Simulation summary

BeNaSb (P63/mmc, no. 194), Si replacing Sb (Si_Sb), 1 in 8 | PBEsol (remark: doubtful) | net magnetic moment of the simulation cell (spin only): 0.498 Bohr magnetons | largest local magnetic moment (spin contribution): 0.046 Bohr magnetons
platinum disulphide, Fe replacing Pt (Fe_Pt) in a sheet, 8.33% Fe | HSEsol | net magnetic moment of the simulation cell (spin only): 2 Bohr magnetons | largest local magnetic moment (spin contribution): 2.486 Bohr magnetons
Al5Ga2Sb7 (R3m, no. 160), Pb replacing Al (Pb_Al) (site 3 of 5), 20% Pb | r²SCAN (remark: doubtful: the moment doesn't fit the electron count, so bands are partly filled on this k-mesh) | net magnetic moment of the simulation cell (spin only): 0.568 Bohr magnetons | largest local magnetic moment (spin contribution): 0.123 Bohr magnetons
AlGaBN3 (Cmc21, no. 36), neutral N monovacancy (V_N) (site 1 of 3), 24-atom cell | PBEsol (remark: doubtful) | net magnetic moment of the simulation cell (spin only): 0.141 Bohr magnetons | largest local magnetic moment (spin contribution): 0.012 Bohr magnetons
ε-molybdic anhydride, Ru replacing Mo (Ru_Mo), 1 in 8 | r²SCAN | net magnetic moment of the simulation cell (spin only): 2 Bohr magnetons | largest local magnetic moment (spin contribution): 0.798 Bohr magnetons
Fr2GeP2 (Ibam, no. 72), neutral Ge antisite on the P site (Ge_P), 30-atom cell | r²SCAN | net magnetic moment of the simulation cell (spin only): 1 Bohr magnetons | largest local magnetic moment (spin contribution): 0.292 Bohr magnetons
Rb2AsH (Cmcm, no. 63), Sr replacing Rb (Sr_Rb), 1 in 16 | r²SCAN (remark: doubtful: the moment doesn't fit the electron count, so bands are partly filled on this k-mesh) | net magnetic moment of the simulation cell (spin only): 0.750 Bohr magnetons | largest local magnetic moment (spin contribution): 0.015 Bohr magnetons
ZnPt5Co4 (P4/mmm, no. 123), Fe replacing Pt (Fe_Pt) (site 1 of 3), 5% Fe | r²SCAN (remark: doubtful: differences from other cells or methods may come from unequal k-meshes, smearings or other settings) | net magnetic moment of the simulation cell (spin only): 41.55 Bohr magnetons
Zn3Cd2Mg2O7 (R3m, no. 160), neutral Cd monovacancy (V_Cd) (site 2 of 2), 42-atom cell | PBEsol (remark: doubtful: the moment doesn't fit the electron count, so bands are partly filled on this k-mesh) | net magnetic moment of the simulation cell (spin only): 1.76 Bohr magnetons | largest local magnetic moment (spin contribution): 0.383 Bohr magnetons
AgRbO2 (C2/c, no. 15), N replacing O (N_O), 1 in 16 | r²SCAN | net magnetic moment of the simulation cell (spin only): 1 Bohr magnetons | largest local magnetic moment (spin contribution): 0.801 Bohr magnetons
VWS3Se (Imm2, no. 44), As replacing S (As_S) (site 2 of 3), 1 in 12 | HSE06+D3(BJ) | net magnetic moment of the simulation cell (spin only): 4.774 Bohr magnetons | largest local magnetic moment (spin contribution): 1.331 Bohr magnetons
AlCr2ScS6 (R3, no. 146), Ga replacing Al (Ga_Al), 1 in 4 | r²SCAN | net magnetic moment of the simulation cell (spin only): 24 Bohr magnetons | largest local magnetic moment (spin contribution): 2.906 Bohr magnetons
MnMgLi2F6 (R3, no. 146), Cd replacing Li (Cd_Li) (site 1 of 2), 1 in 8 | PBEsol | net magnetic moment of the simulation cell (spin only): 21 Bohr magnetons | largest local magnetic moment (spin contribution): 4.326 Bohr magnetons
CoRu5 (R32, no. 155), neutral Ru monovacancy (V_Ru) (next to 2 Co and 10 Ru), 24-atom cell | r²SCAN (remark: doubtful) | net magnetic moment of the simulation cell (spin only): 6.102 Bohr magnetons
α-plumbic oxide (Pbcn, no. 60), Co replacing Pb (Co_Pb), 1 in 8 | r2SCANh | net magnetic moment of the simulation cell (spin only): 5 Bohr magnetons | largest local magnetic moment (spin contribution): 3.243 Bohr magnetons
SnGd3O (C222, no. 21), Si replacing Sn (Si_Sn), 1 in 6 | HSE06 | net magnetic moment of the simulation cell (spin only): 0.311 Bohr magnetons | largest local magnetic moment (spin contribution): 7.141 Bohr magnetons
AlInPSb (R3m, no. 160), neutral P monovacancy (V_P) (next to 3 Al and 1 In), 32-atom cell | PBEsol (remark: doubtful) | net magnetic moment of the simulation cell (spin only): 0.432 Bohr magnetons | largest local magnetic moment (spin contribution): 0.053 Bohr magnetons
CoC4N2H4Cl2, neutral C monovacancy (V_C) in a sheet, 26-atom cell | HSEsol | net magnetic moment of the simulation cell (spin only): 6 Bohr magnetons | largest local magnetic moment (spin contribution): 2.679 Bohr magnetons
MgZn7O8 (C2), neutral Zn vacancy (site 2 of 4), 32-atom cell | r²SCAN | net magnetic moment of the simulation cell (spin only): 2 Bohr magnetons | largest local magnetic moment (spin contribution): 0.354 Bohr magnetons
Hg3Zn5S8 (Pm), neutral Hg vacancy (site 1 of 3), 32-atom cell | PBEsol (remark: doubtful: the moment doesn't fit the electron count, so bands are partly filled on this k-mesh) | net magnetic moment of the simulation cell (spin only): 0.713 Bohr magnetons | largest local magnetic moment (spin contribution): 0.161 Bohr magnetons
AgRbI2 (I-4m2, no. 119), Te replacing I (Te_I), 1 in 18 | r2SCAN+D3(BJ) | net magnetic moment of the simulation cell (spin only): 1 Bohr magnetons | largest local magnetic moment (spin contribution): 0.429 Bohr magnetons
GeSb2Te4 (R3m), V substituting for Sb (site 2 of 2), 1 in 8 | TASK (remark: doubtful: the moment doesn't fit the electron count, so bands are partly filled on this k-mesh) | net magnetic moment of the simulation cell (spin only): 2.223 Bohr magnetons | largest local magnetic moment (spin contribution): 2.532 Bohr magnetons
CdIn4As4Se (R3m), Ge substituting for As (site 1 of 4), 1 in 16 | HSE06 (remark: doubtful) | net magnetic moment of the simulation cell (spin only): 0.000 Bohr magnetons | largest local magnetic moment (spin contribution): 0.000 Bohr magnetons
CoTeBr (C2/m), neutral Co interstitial, 36-atom cell | rVV10 | net magnetic moment of the simulation cell (spin only): 1 Bohr magnetons | largest local magnetic moment (spin contribution): 1.256 Bohr magnetons
Fe3W2P (P63/mmc, no. 194), Te replacing P (Te_P), 1 in 6 | HSE06 | net magnetic moment of the simulation cell (spin only): 48.19 Bohr magnetons | largest local magnetic moment (spin contribution): 2.796 Bohr magnetons
GeBi2Se4 (R-3m), Ti substituting for Bi, 1 in 8 | HLE17 | net magnetic moment of the simulation cell (spin only): 1 Bohr magnetons | largest local magnetic moment (spin contribution): 1.063 Bohr magnetons
y-YPS, Ga replacing Si (Ga_Si) (site 1 of 2), 1 in 8 | r²SCAN | net magnetic moment of the simulation cell (spin only): 1 Bohr magnetons | largest local magnetic moment (spin contribution): 0.146 Bohr magnetons
Ga3In2P3S3 (Pm, no. 6), neutral P monovacancy (V_P) (next to 4 Ga), 33-atom cell | r2SCAN+D4 (remark: doubtful) | net magnetic moment of the simulation cell (spin only): 0.333 Bohr magnetons | largest local magnetic moment (spin contribution): 0.085 Bohr magnetons
Hf2TiS4Se2, neutral S vacancy (next to 3 Hf) in a sheet, 27-atom cell | r²SCAN | net magnetic moment of the simulation cell (spin only): 2 Bohr magnetons | largest local magnetic moment (spin contribution): 0.612 Bohr magnetons
delafossite copper indium oxide (R-3m, no. 166), Mn replacing In (Mn_In), 1 in 7 | revPBE0 | net magnetic moment of the simulation cell (spin only): 4 Bohr magnetons | largest local magnetic moment (spin contribution): 4.102 Bohr magnetons
dilithium chromate (R-3, no. 148), F replacing O (F_O) (site 3 of 4), 1 in 24 | MS0 | net magnetic moment of the simulation cell (spin only): 0.999 Bohr magnetons | largest local magnetic moment (spin contribution): 0.888 Bohr magnetons
SnCaK2O4 (P2/m, no. 10), neutral K monovacancy (V_K) (site 2 of 2), 32-atom cell | PBEsol | net magnetic moment of the simulation cell (spin only): 0.952 Bohr magnetons | largest local magnetic moment (spin contribution): 0.113 Bohr magnetons